La2Ir2Au in P2/m | DFT (r2SCAN) | calculated band gap: 0.00 eV